First-principles data

According to r2SCAN+rVV10, monoclinic cesium lanthanum promethium telluride (Cs3LaPm2Te6) (C2/m, #12) has a mean atomic volume of 41.3 Å^3/atom.
At the r2SCAN+rVV10 level, monoclinic SbH2Cl6 (C2/c, #15) shows an average volume of antimony atoms by Bader partitioning of 15.9 Å3, an average volume of hydrogen atoms by Bader partitioning of 4.2 Å3 and an average volume of chlorine atoms by Bader partitioning of 31.3 Å3.
According to r2SCAN+rVV10, trigonal HfTeSe (P3m1, #156) has a principal EFG component Vzz at the Hf site of -5.97 ×10²¹ V/m², a ηQ(Hf) of 0.00, an absolute value of eQV_zz/h at the hafnium nucleus of 487 MHz, a highest ν_NQR(Hf) of 104 MHz, a principal EFG component Vzz at the Te site of -5.50 ×10²¹ V/m² and a ηQ(Te) of 0.00.
According to r2SCAN, tetragonal Ca-Pt-Zn-Al compound CaPt2ZnAl (I-4m2, #119) has an average net Bader charge per Ca atom of 1.46 e, an average net Bader charge per Pt atom of -1.88 e, an average net Bader charge per Zn atom of 0.38 e and an average net Bader charge per Al atom of 1.92 e.
According to r2SCAN, orthorhombic Ca-Sc-Pd compound CaSc5Pd6 (Cmmm, #65) has a CIELAB lightness of 73, a CIELAB a* of 8, a CIELAB b* of 17 and a chroma (C*ab) of 19.
According to r2SCAN, hexagonal lanthanum indium telluride (La10In3Te3) (P-62m, #189) has a net magnetization of 0.12 μB per atom.
At the r2SCAN level, cubic La-Au-Sn compound LaAu2Sn (Fm-3m, #225) shows a distance between the nearest gold and tin atoms of 3.13 Å and a distance between the nearest lanthanum and gold atoms of 3.13 Å.
At the r2SCAN level, Ba2Pt2In (C2/c) shows an average net Bader charge per Ba atom of 1.21 e, an average net Bader charge per Pt atom of -1.19 e and an average net Bader charge per In atom of -0.03 e.
According to r2SCAN, orthorhombic Ga3RhScY2Si2 (Amm2, #38) has an Y 4d electron count per atom (filled states) of 2.2, an occupied Y 4d band center relative to the Fermi level of -2.92 eV, a Sc 3d electron count per atom (filled states) of 1.8, an occupied Sc 3d band center relative to the Fermi level of -2.27 eV, a Rh 4d electron count per atom (filled states) of 8.3 and an occupied Rh 4d band center relative to the Fermi level of -2.96 eV.
According to r2SCAN, orthorhombic Mg-Ga-Al compound Mg3Ga2Al (Ibam, #72) has a gallium 4s density of states at the Fermi energy per eV per gallium atom of 0.047, a gallium 4p density of states at the Fermi energy per eV per gallium atom of 0.46 and an aluminum 3p density of states at the Fermi energy per eV per aluminum atom of 0.18.
At the r2SCAN+rVV10 level, monoclinic barium calcium plutonium chloride (BaCa2PuCl8) (P2/m, #10) shows a valence band effective density of states Nv at room temperature of 1.1e+21 per cm³ and a spacing between the uppermost valence band and the next one of like spin of 0.00 eV.
According to r2SCAN, triclinic palladium platinum antimonide (PdPt4Sb) (P-1, #2) has an average volume of palladium atoms by Bader partitioning of 14.4 Å3, an average volume of platinum atoms by Bader partitioning of 16.9 Å3 and an average volume of antimony atoms by Bader partitioning of 15.1 Å3.